First-principles data

Ca$_{2}$MgPtO$_{6}$ (space group #14) by r2SCAN meta-GGA => elastic stiffness constant C$_{11}$ 218 GPa, elastic stiffness constant C$_{12}$ 112 GPa, elastic stiffness constant C$_{13}$ 98.0 GPa, elastic stiffness constant C$_{22}$ 227 GPa, elastic stiffness constant C$_{23}$ 95.6 GPa, elastic stiffness constant C$_{33}$ 248 GPa